{"compound": "missing As atom near the Al2O3/In0.5Ga0.5As(001) interface, As-terminated on the In0.5Ga0.5As side", "system": "1.1 Å into the In0.5Ga0.5As from interface 1, the upper As-terminated (001) face of In0.5Ga0.5As against Al2O3, at a site bonded to 1 Al + 1 Ga + 1 In", "method": "HISS", "remark": "one site in one model; one charge is only metastable; a charge may be bound only by the small cell; the same calculation in HSE06 missed its lab check", "0/-1 trap level above the In0.5Ga0.5As valence band edge [eV]": 1.32}
{"compound": "In vacancy near the interface of pseudomorphic In0.5Ga0.5As on InP(001)", "system": "6.7 Å into the InP from interface 1, site bonded to 4 P", "method": "r2SCAN meta-GGA", "remark": "one site in one model; one charge is only metastable; the same calculation in HSE06 missed its lab check", "-2/-3 trap level above the In0.5Ga0.5As valence band edge [eV]": 0.28}
{"compound": "As vacancy near the interface of pseudomorphic In0.5Al0.5As on In0.5Ga0.5As(001)", "system": "3.7 Å from interface 1 on the In0.5Ga0.5As side, at a site with 2 Ga and 2 In nearest neighbours", "method": "TASK", "remark": "one site in one model; one charge is only metastable; the same calculation in HSE06 missed its lab check", "+3/+2 trap level above the In0.5Ga0.5As valence band edge [eV]": -0.27, "+3/+1 trap level above the In0.5Ga0.5As valence band edge [eV]": -0.53, "+2/+1 trap level above the In0.5Ga0.5As valence band edge [eV]": -0.79}